the aqueous conversion of [Cd(C2H8N2)(H2O)4]²⁺ (octahedral, singlet, ligand bound by 2 amine N) to [Cd(C2H8N2)(H2O)4]²⁺ (trigonal prismatic, singlet, ligand bound by 2 amine N) (ligand, in any protonation state: ethylenediamine) was studied in ωB97M-V/SMD//B3LYP-D4 with 12 explicit outer waters and a learned potential's vibrations (remark: not checked against measurements; unsure by about 10 kJ/mol), where its standard Gibbs energy change at 25 °C equals 2.0 kJ mol⁻¹.
Within ωB97M-V/SMD//B3LYP-D4 with no outer waters, the aqueous conversion of [Co(CN)(H2O)5]⁺ (octahedral, quartet, ligand bound by 1 C) to [Co(CN)(H2O)4]⁺ (trigonal bipyramidal, quartet, ligand bound by 1 C) (balanced by liquid water; ligand, in any protonation state: cyanide) (remark: not checked against measurements) is found to have a standard Gibbs energy change at 25 °C of 16.5 kJ mol⁻¹.
the aqueous conversion of [Sr(C3H2O4)(H2O)6] (square antiprismatic, singlet, ligand bound by 2 carboxyl O) to [Sr(C3H2O4)(H2O)7] (square antiprismatic, singlet, ligand bound by 1 carboxyl O) (balanced by liquid water; ligand, in any protonation state: malonate) was studied in r2SCAN-D4/SMD//B3LYP-D4 with no outer waters (remark: not checked against measurements), where its standard Gibbs energy change at 25 °C equals -1.9 kJ mol⁻¹.
Within r2SCAN-D4/SMD//B3LYP-D4 with no outer waters, the aqueous conversion of [Hf(NH3)(OH)2(H2O)5]²⁺ (dodecahedral, singlet) to [Hf(NH3)(OH)2(H2O)3]²⁺ (octahedral, singlet) (balancing H2O in the liquid state) (remark: not checked against measurements) is found to have a standard Gibbs energy change at 25 °C of -4.8 kJ mol⁻¹.
the aqueous conversion of [Zn(H2PO2)(H2O)5]⁺ (octahedral, singlet, ligand bound by 1 O) to [Zn(H2PO2)(H2O)4]⁺ (trigonal bipyramidal, singlet, ligand bound by 1 O) (balanced by liquid water; ligand, in any protonation state: hypophosphite) was studied in ωB97M-V/SMD//B3LYP-D4 with no outer waters (remark: not checked against measurements), where its standard Gibbs energy change at 25 °C equals 8.6 kJ mol⁻¹.
the aqueous conversion of [MoCl(OH)5]²⁻ (octahedral, triplet) to [MoOCl(OH)3]²⁻ (trigonal bipyramidal, singlet) (balancing H2O in the liquid state) was studied in LC-ωPBE-D3(BJ)/SMD//B3LYP-D4 with no outer waters (remark: not checked against measurements), where its standard Gibbs energy change at 25 °C equals 26.4 kJ mol⁻¹.
Within r2SCAN-D4/SMD//B3LYP-D4 with no outer waters, the aqueous conversion of [WO2(C3H2O4)(OH)2]²⁻ (distorted octahedral, singlet, ligand bound by 2 carboxyl O) to [WO3(C3H2O4)]²⁻ (trigonal bipyramidal, singlet, ligand bound by 2 carboxyl O) (balanced by liquid water; ligand, in any protonation state: malonate) (remark: not checked against measurements) is found to have a standard Gibbs energy change at 25 °C of 14.0 kJ mol⁻¹.
Within PBE0-D3(BJ)/SMD//B3LYP-D4 with no outer waters, the aqueous conversion of [Bi(C2H3O2)(H2O)6]²⁺ (dodecahedral, singlet, ligand bound by 2 carboxyl O) to [Bi(C2H3O2)(H2O)7]²⁺ (square antiprismatic, singlet, ligand bound by 1 carboxyl O) (balanced by liquid water; ligand, in any protonation state: acetate) (remark: not checked against measurements) is found to have a standard Gibbs energy change at 25 °C of 15.7 kJ mol⁻¹.
Within r2SCAN-D4/SMD//B3LYP-D4 with no outer waters, the aqueous conversion of [Fe(NO3)(OH)(H2O)4]⁺ (octahedral, sextet, ligand bound by 1 O) to [Fe(NO3)(OH)(H2O)4]⁺ (pentagonal bipyramidal, sextet, ligand bound by 2 O) (ligand, in any protonation state: nitrate) (remark: not checked against measurements; a structure keeps a stray imaginary mode) is found to have a standard Gibbs energy change at 25 °C of -5.7 kJ mol⁻¹.
Within r2SCAN-D4/SMD//B3LYP-D4 with no outer waters, the aqueous conversion of [Sc(C4H4O6)(H2O)4]⁺ (pentagonal bipyramidal, singlet, ligand bound by 1 alcohol OH and 2 carboxyl O, protonated at alcohol O and coordinated alcohol O) to [Sc(C4H4O6)(H2O)3]⁺ (octahedral, singlet, ligand bound by 1 alcohol OH and 2 carboxyl O, protonated at alcohol O and coordinated alcohol O) (balanced by liquid water; ligand, in any protonation state: L-tartrate) (remark: not checked against measurements) is found to have a standard Gibbs energy change at 25 °C of 15.5 kJ mol⁻¹.
Within ωB97M-V/SMD//B3LYP-D4 with no outer waters, the aqueous conversion of [In(C5H7O2)(OH)(H2O)3]⁺ (octahedral, singlet, ligand bound by 2 carbonyl O) to [In(C5H7O2)(OH)(H2O)2]⁺ (trigonal bipyramidal, singlet, ligand bound by 2 carbonyl O) (balanced by liquid water; ligand, in any protonation state: acetylacetonate) (remark: not checked against measurements) is found to have a standard Gibbs energy change at 25 °C of 17.5 kJ mol⁻¹.
Within ωB97M-V/SMD//B3LYP-D4 with no outer waters, the aqueous conversion of [Hf(C3H6NO2)(OH)3(H2O)] (distorted octahedral, singlet, ligand bound by 1 amine N and 1 carboxyl O) to [Hf(C3H7NO2)(OH)4(H2O)] (octahedral, singlet, ligand bound by 1 carboxyl O, protonated at amine N) (balanced by liquid water; ligand, in any protonation state: L-alaninate) (remark: not checked against measurements) is found to have a standard Gibbs energy change at 25 °C of 17.1 kJ mol⁻¹.
the aqueous conversion of [Hf(C3H4O3)(OH)2(H2O)3] (pentagonal bipyramidal, singlet, ligand bound by 1 alcohol O and 1 carboxyl O) to [Hf(C3H5O3)(OH)3(H2O)] (octahedral, singlet, ligand bound by 1 alcohol OH and 1 carboxyl O, protonated at coordinated alcohol O) (balanced by liquid water; ligand, in any protonation state: L-lactate) was studied in ωB97M-V/SMD//B3LYP-D4 with 12 explicit outer waters and a learned potential's vibrations (remark: not checked against measurements; unsure by about 10 kJ/mol), where its standard Gibbs energy change at 25 °C equals 15.0 kJ mol⁻¹.
Within PBE0-D3(BJ)/SMD//B3LYP-D4 with no outer waters, the aqueous conversion of [SbF2(OH)(H2O)2] (distorted square pyramidal, singlet) to [SbF2(OH)(H2O)] (seesaw, singlet) (balancing H2O in the liquid state) (remark: not checked against measurements) is found to have a standard Gibbs energy change at 25 °C of -10.5 kJ mol⁻¹.
Within PBE0-D3(BJ)/SMD//B3LYP-D4 with no outer waters, the aqueous conversion of [Co(C2F3O2)(H2O)5]⁺ (octahedral, quartet, ligand bound by 1 carboxyl O) to [Co(C2F3O2)(H2O)4]⁺ (octahedral, quartet, ligand bound by 2 carboxyl O) (balanced by liquid water; ligand, in any protonation state: trifluoroacetate) (remark: not checked against measurements) is found to have a standard Gibbs energy change at 25 °C of 9.2 kJ mol⁻¹.
Within PBE0-D3(BJ)/SMD//B3LYP-D4 with no outer waters, the aqueous conversion of [CoF2(H2O)4] (octahedral, quartet) to [CoF2(H2O)3] (trigonal bipyramidal, quartet) (balancing H2O in the liquid state) (remark: not checked against measurements) is found to have a standard Gibbs energy change at 25 °C of -2.2 kJ mol⁻¹.